Computed values

Formula, Space group, Theory, Result
triclinic Ba₃LaMo₃O₁₂, P1̄, r2SCAN+U, signed distance to the hull of all other phases (positive above) 26 meV atom⁻¹
AlTi2N3, P3m1, DFT (r2SCAN), signed distance to the hull of all other phases (positive above) 29 meV atom⁻¹; density of states at the Fermi level 0.27 per eV per atom